DFT results

compound, symmetry, case, functional, ΔE_f [eV/atom], experimental value
Nd3TiSb5, P63/mcm, -, DFT-r2SCAN, -1.06, -
Zr3NiC, Cmcm, -, DFT-r2SCAN, -0.60, -
cubic SrZrO3, Pm-3m, -, DFT-r2SCAN, -3.54, "SrZrO3 (Pnma): formation enthalpy -1767.3 kJ/mol, or -3.6634 eV/atom (298 K)"
Ga4Al2O9, C2/m, -, r²SCAN+rVV10, -2.55, -
Zr3Pt4Sb4, I-42m, -, DFT-r2SCAN, -1.02, -
Ba15PbZr4Ti12O48, Cm, spin polarisation off, DFT-HSE06, -3.22, -
MnAl2, Immm, spin polarisation off, DFT-r2SCAN, -0.07, -
Bi31CoO32Se16, P4mm, -, DFT-r2SCAN, -1.03, -
Ca2Ga2O5, Ima2, -, DFT-HSE06, -2.46, -
Ge2Se3, P21/c, -, DFT-r2SCAN, -0.24, -
ErNiP, P63/mmc, -, DFT-r2SCAN, -1.35, -
Sr2Pb3O8, C2/m, -, DFT-HSE06, -1.51, -
Re4As5S4, F-43m, -, r²SCAN+rVV10, -0.40, -
Zr4BN3, Pm-3m, -, DFT-r2SCAN, -1.67, -
antiperovskite Ca3BiN, -, -, DFT-r2SCAN, -1.22, -
Ta3In, Pm-3n, -, DFT-r2SCAN, 0.08, -
W54O, P-4m2, spin polarisation off, DFT-r2SCAN, 0.01, -
NbPd6Al, P4/mmm, -, DFT-r2SCAN, -0.49, -
SmPtGa3, I-4m2, -, DFT-r2SCAN, -0.81, -
NaBa3TaO6, R-3c, -, DFT-r2SCAN, -2.99, -
Mg7PtMo16O32, P1, -, r²SCAN+U, -2.12, -
ZrCd8Sn3Ge4P16, I-4, -, r²SCANh, -0.22, -
Sc3Ni2Ir, P4/mmm, -, r²SCAN+rVV10, -0.68, -
perovskite GdMnO3, -, -, DFT-r2SCAN, -2.98, -
ThOsB4, Cmmm, spin polarisation off, r²SCAN+rVV10, -0.56, -
BaPtAs2, Cmcm, -, DFT-r2SCAN, -0.97, -
As4Se2S, R-3m, -, r²SCAN+D4, -0.07, -
HgCdS2, P-4m2, -, r²SCAN+rVV10, -0.49, -
Nowotny–Juza LiZnP, -, -, r²SCAN+rVV10, -0.64, -
Fe3CoAl4, P4/mmm, -, DFT-r2SCAN, -0.30, -
CuScSeS, P3m1, -, r²SCAN+rVV10, -1.39, -
V4Ga2N, I41/amd, -, r²SCAN+rVV10, -0.60, -